Simulation summary

formula; symmetry; system; theory; remark; result
monoclinic hafnium oxide; P2_1/c; F_i defect, spin-polarized, total moment 1 μB at charge state 0 and 0 μB at charge state -1, not the lowest-energy structure but a metastable one at charge state 0; HSE06; "the host also self-traps holes; such energies were too low in their lab check"; vertical photoionization energy (hole release from charge 0) 2.90 eV
InGaZnO4; P2/m; Cr on Ga's site, with its cations ordered, net spin 2 μB at charge +1 and 3 μB at charge 0; HSE06; such energies were too low in their lab check; "vertical photoionization energy (electron release from charge 0) 2.34 eV; vertical emission energy if radiative (hole capture at charge 0) 0.68 eV"
beta-silicon nitride; -; Re_Si defect, spin-polarized, total moment 2 μB at charge state -5 and 1 μB at charge state -6; r2SCAN; "an unsure charge correction; such energies were too low in their lab check"; "vertical photoionization energy (electron release from charge -6) 0.83 eV; vertical emission energy if radiative (hole capture at charge -6) 4.16 eV"